First-principles data

Within r2SCAN on r2SCAN+rVV10 geometries, Cl-doped γ-InSe (space group R3m), 6.25% Cl on the Se sublattice, 1.1×10²¹ cm⁻³ (layered bulk crystal, neutral dopants repeated periodically, site touching 3 In in the upper half of its layer along z, lattice constants of the undoped crystal (r2SCAN+rVV10), SOC excluded) (remark: not checked against measurements) is found to have a Fermi level position above the conduction band edge of the undoped host in the rigid-band approximation (RBA) at the same electron count of 0.857 eV and a N(EF) of the undoped host with rigid bands filled to the same electron concentration of 7.6e+21 per eV per cm³.
An Al–C defect pair (Al_Si–C_Si) in 4H-SiC (4H polytype, charge 0, spin 1/2, on the quasi-cubic site of Si and the quasi-cubic site of Si, about C1 symmetry, nucleus: Si with 4 C at 1.87 to 1.94 Å, 1.94 Å from the atom with the most spin) was studied in r2SCAN on HSE06 geometries, where its atomic spin population (Voronoi partitioning) equals 0.004 electrons.
Within DD-r2SCAN, Fe at an interstitial site in alpha-Al2O3 (ground-state structure at each charge state q) (remark: the supercell may bias an open shell's anisotropy; not checked against measurements) is found to have a minimum eigenvalue of the elastic dipole tensor P(q = +1), electron chemical potential at the VBM (positive for a defect that expands the host) of 13.9 eV, an intermediate principal value of the elastic dipole tensor (positive = expansive) for charge state +1, Fermi level at the VBM of 13.9 eV and a highest principal component of the elastic dipole tensor, P_max (charge state +1, Fermi level at the valence band maximum, positive for expansion of the host) of 29.6 eV.
The reaction O-H* + O-AlMe(OiPr)* → (O)2Al(OiPr)* + CH4 (later ligand exchange; following O-H* + AlMe2(OiPr) → O-AlMe(OiPr)* + CH4; the grafted Al is bonded to one O and one OH of the surface) on hydroxylated m-HfO2(-111), OH_t = 2.3 nm⁻² and OH_br = 2.3 nm⁻² (t = terminal, br = bridging) (in-plane supercell area 1.31 nm²) was studied in HSE06-D3(BJ)//r2SCAN+rVV10 (remark: not checked against measurements), where its energy of reaction to the separated products equals 0.94 eV, its reaction energy ΔE before by-product desorption, products adsorbed equals 0.70 eV and its E_des (product) equals 0.23 eV.
A C atom (in C10H28GeO2SbSi2; bonded to 2 H, O and C; one of 2 alike) of the adsorbed product of the step O-Ge(OEt)3* + Sb(SiMe3)3 → O-Ge(OEt)2(Sb(SiMe3)2)* + SiMe3(OEt) (earlier: Ge(OEt)4 binds at O-H and loses OEt as EtOH) on (101) face of alpha-cristobalite SiO2 carrying 4.9 hydroxyls per square nanometre as single silanols (coverage = 0.61/nm2) was studied in HSE06 ΔSCF on r2SCAN+rVV10 geometries (remark: not checked against measurements; the product may have lower forms; less sure, as electrons probably drifted into a level that the hole pulls down), where its core-level C 1s binding-energy shift (relative to C bonded to 2 H, O and C in gaseous Ge(OEt)4) equals 0.09 eV.
Mo(CH2CHCH2)Cp(CO)2 adsorbed on Mo(110) precovered with 11.4 O per nm² (slab cell with a surface area of 1.75 nm²) was studied in rev-vdW-DF2 (remark: the layer rearranges into a higher form than its reference, and a lower one may exist; the layer has a lower arrangement that the search missed), where its Bader charge on the adsorbate (net) equals -1.35 e, its adsorption-induced work function shift Δφ equals -1.05 eV and its maximum harmonic vibrational wavenumber of the adsorbate equals 3169 cm^-1.
interstitial oxygen near the interface between amorphous HfO2 and the underlying amorphous InGa3Zn2O8 (a-HfO2 at 0.0 Å from interface 2, charge state +2: 2 O, charge state -2: 2 Hf + 1 In + 1 Zn) was studied in HISS (remark: one site in one model; includes a wider rearrangement of the stack; the defect moves or rebonds away from this site; not converged with the cell's size; the same calculation in HSE06 missed its lab check), where its U_eff = E(q+1) + E(q−1) − 2E(q) at q = -1 equals -0.45 eV.
Re6 cluster on Cu(100) (most stable cluster geometry obtained, surface reaction not included) was studied in r2SCAN+rVV10 (remark: this method missed its lab check), where its cluster binding energy per atom vs. separated adatoms on the surface (positive = bound) equals 2.29 eV, its energy required to detach a single atom from the cluster onto the bare surface as an isolated adatom equals 2.80 eV, its ΔE per atom relative to bulk metal equals 2.11 eV, its binding energy per atom relative to free atoms (positive = bound) equals 5.85 eV, its energy cost of dividing into two surface-bound clusters with 4 and 2 atoms equals 2.43 eV and its energy cost of dividing into two surface-bound clusters with 3 and 3 atoms equals 4.52 eV.
Within DD-r2SCAN, Zn-site Ti in zinc-blende ZnS [F-43m] (ground-state structure at each charge state q) (remark: not checked against measurements) is found to have a V_rel (q = 0) of 8.1 Å^3, a rate of change of formation energy with (001) in-plane biaxial tensile strain at charge 0 of -32 meV/% and a strain coefficient of the formation energy for uniaxial stress along [110], tension positive, charge state q = 0 of -17 meV/%.
A Si dangling bond (backed by two Si and one Ge, a centre of the Pb family) with added OH near the interface of SiO2 on Si0.5Ge0.5(001) strained to the silicon lattice (Si0.5Ge0.5 side of interface 1, d = 0.9 Å) was studied in HSE06 (remark: one site in one model), where its net spin magnetic moment in charge state 0 equals 0.00 μ_B.
Within HSE06 on r2SCAN geometries, a Ga atom (bonded to 4 O; 3.21 Å from the defect) at an O vacancy with one H 3.6 Å away (charge -1; as H on metal; the missing O was bonded to 2 In and 1 Ga; the metals nearest to the vacant site are Zn at 1.5 Å, In at 1.9 Å, Zn at 2.1 Å, Zn at 2.6 Å and Ga at 3.0 Å) in amorphous InGaZnO4 generated with a cooling rate of 270 K/ps (remark: such values missed their lab check; a learned potential made the glass; metals trap two of the electrons, and in HSE06 such forms are almost never as stable as charge +1; includes a lasting rearrangement of the glass) is found to have a nuclear quadrupole coupling constant C_Q of ⁷¹Ga of 21.4 MHz.
The ligand transfer Cl* + Sn(acac)2 → acac* + SnCl(acac), which hands acac to a top Cu atom (originally bonded to 4 Cl) on CuCl2(001) (1.67 nm² cell) was studied in RPBE//r2SCAN+rVV10 (remark: not checked against measurements; a lower magnetic state may exist; its electronic state is in doubt; the gas is oxidised by the surface as it binds), where its adsorption energy before reaction (negative if bound) equals -0.68 eV.